Calculated properties

formula & symmetry & theory & result \\
\hline
TlTaS$_{3}$ & Pnma & r2SCAN & formation enthalpy -0.96 eV per atom \\
LaK2RbCl6 & No. 146 & r2SCAN+rVV10 shifted to the HSE06 gap & threshold energy for direct absorption of 1 per micrometer 6.85 eV; calculated absorption onset relative to the band gap 0.09 eV; threshold energy for direct absorption of 10 per micrometer 6.89 eV; direct absorption coefficient at 589 nm 0.00 per μm; ideal solar cell efficiency for a 0.5 μm thick absorber with direct absorption only 0.0 % \\
C$_{10}$H$_{8}$ClN$_{3}$O$_{2}$Zn & P$\bar{1}$ & r2SCAN+rVV10 & electron effective mass m* 5.80 m₀ \\
HfAu$_{6}$Zn$_{5}$ & P2/m & r2SCAN & colour parameter L* 86; CIELAB a* 0.00; CIELAB b* -1; CIELAB chroma C* 1 \\